Computed values

Q: What does r2SCAN+D3(BJ)-ATM give for the KAgSe(100) surface (P4/nmm) (8.9 Å film)?
A: The electron affinity (EA) is 2.52 eV.

Task: estimate the LDA result for Mg_Cu in Cu2GeTe3 (copper germanium telluride) (Cm) (1 in 10).
Answer: N(E) within ~0.4 eV of EF 0.268 states/eV per atom

Task: estimate the r2SCAN result for Hf3WC4 (C2/m).
Answer: N(E) within ~0.2 eV of EF 0.277 states/eV per atom

Q: What does HSE06 give for Li4Ba4BiSb3 (I4mm)?
A: The mixing enthalpy with respect to P4/nmm LiBaBi and P4/nmm LiBaSb is 1.079 meV per atom.

Q: What does PET-OMat-S (machine-learned potential) give for Pb2FeBiO6 (C2/m) (remark: not the ground state)?
A: The volume is 14.1 Å^3/atom.

Task: estimate the HSE06 result for Heusler DyPd2Sn.
Answer: N(E) within ~0.2 eV of EF 1.738 states/eV per atom, near-EF spin polarization -77.84 % and highest spin moment of any atom 5.077 μB
In the lab, DyPd2Sn (Fm-3m) shows an ordered moment of 6.7 μB (L2_1 (Heusler), for Dy).

Task: estimate the r2SCAN result for neutral v_V (site 2 of 7) in V15Co (Cmmm) (32-atom cell).
Answer: average outward relaxation of the first-neighbor shell around the defect -0.090 Å and greatest distance moved by any host atom 0.104 Å

Q: What does r2SCAN+SOC give for MgPt2Ga (P4/mmm)?
A: The N(E) within ~0.4 eV of EF is 0.234 states/eV per atom.

Q: What does HSE06 give for Zn_Ga (next to 8 Ga and 4 Mn) in Mn2Ga3 (P4/m) (1 in 18) (remark: doubtful: it includes the strain energy of another functional's geometry)?
A: The substitution energy E_sub is -0.10 eV.

Task: estimate the SevenNet-0 (machine-learned potential) result for a neutral Rh-on-Al antisite (site 4 of 4) in Rh2Ni5Al7 (P2/m) (28-atom cell, from the pure elements).
Answer: formation energy 0.99 eV

Q: What does r2SCAN give for Au_Cu (site 2 of 3) in Ca2MgCu4Ga3 (C222) (1 in 12)?
A: The substitution energy E_sub is -0.61 eV.

Q: What does r2SCAN give for the Cs2TlMnCl6(110) surface (Fm-3m) (14.9 Å film)?
A: The magnetic moment per atom is 0.40 μB/atom.

Q: What does MACE-MPA-0 (machine-learned potential) give for NbVNi12In2 (I4/mmm)?
A: The volume is 12.4 Å^3/atom.

Q: What does r2SCAN give for neutral V_W (12-fold site) in NbW3 (P4_2/mmc) (32-atom cell)?
A: The N(E) within ~0.4 eV of EF is 0.631 states/eV per atom.

Q: What does r2SCAN give for neutral Ti_Au in Ti6PtAu (Pm-3) (32-atom cell, from the pure elements)?
A: The formation energy is 2.33 eV.

Q: What does HSE12s give for Se substituting for Sb in Al2AsSb (C2/m) (1 in 18)?
A: The N(E) within ~0.4 eV of EF is 0.294 states/eV per atom.

Q: What does r2SCAN give for Sb_Nb (site 3 of 4) in Ta3Nb4CN6 (I4mm) (25% Sb)?
A: The N(E) within ~0.4 eV of EF is 0.428 states/eV per atom.

Task: estimate the r2SCAN result for neutral V_Al in Mo2Al (P-3m1) (27-atom cell, Al-rich).
Answer: formation energy 2.91 eV

Task: estimate the HSE12 result for the Cs2KCrBr6(110) surface (Fm-3m) (7.9 Å film).
Answer: magnetic moment per atom 0.30 μB/atom

Q: What does PBEsol give for Co2AlSi2 (P-3m1)?
A: The volume is 12.0 Å^3/atom.

Task: estimate the SevenNet-0 (machine-learned potential) result for BaCo6As4 (I4/mmm).
Answer: shear modulus (VRH average) 32.66 GPa, modulus of elasticity (Hill average) 88.72 GPa, second-order elastic constant C11 160.9 GPa, second-order elastic constant C12 73.49 GPa, second-order elastic constant C13 87.94 GPa and second-order elastic constant C33 123.5 GPa

Task: estimate the HSE06 result for PtAu8Ag6 (R-3).
Answer: N(E) within ~0.4 eV of EF 0.220 states/eV per atom

Task: estimate the r2SCAN result for Fe4CoPdNi2 (I4mm).
Answer: N(E) within ~0.2 eV of EF 0.797 states/eV per atom, near-EF spin polarization -66.87 %, shear modulus (VRH average) 60.74 GPa, modulus of elasticity (Hill average) 163.9 GPa, second-order elastic constant C11 218.6 GPa and second-order elastic constant C12 142.1 GPa

Task: estimate the rVV10 result for P_O (site 1 of 2) in red lead (Pb3O4) (1 in 16).
Answer: total spin moment per cell 0.999 μB and highest spin moment of any atom 0.293 μB

Q: What does HSE06 give for the PtGeS(100) surface (Pca2_1) (8.8 Å film)?
A: The electron affinity (EA) is 4.56 eV.

Task: estimate the HSE06 result for CoZnO2 (Pc).
Answer: N(E) within ~0.4 eV of EF 0.000 states/eV per atom and highest spin moment of any atom 2.437 μB

Q: What does HSE06 give for Ta_Lu in thortveitite-type lutetium pyrosilicate (1 in 6) (remark: doubtful: two programs disagree under PBEsol)?
A: The highest spin moment of any atom is 1.060 μB.

Q: What does LDA give for the (11-20) surface of RbCrSe2 (P-3m1) (7.6 Å film)?
A: The highest spin moment of any atom is 2.889 μB.

Q: What does r2SCAN+D3(BJ) give for a sheet of HfSn2S4Se2 (C2/m) (1 layer)?
A: The ionization potential is 6.31 eV.

Task: estimate the LDA result for the Pd2GeSi(100) surface (P2_1) (9.8 Å film) (remark: doubtful: it includes the strain energy of another functional's geometry).
Answer: surface energy 0.94 J/m^2

Q: What does PBEsol give for neutral Rh_Ir in Ir4Rh5 (I4/mmm) (27-atom cell, Rh-rich)?
A: The formation energy is -0.04 eV.

Task: estimate the PBEsol result for NaLiZnO2 (C2/m).
Answer: formation energy -1.56 eV/atom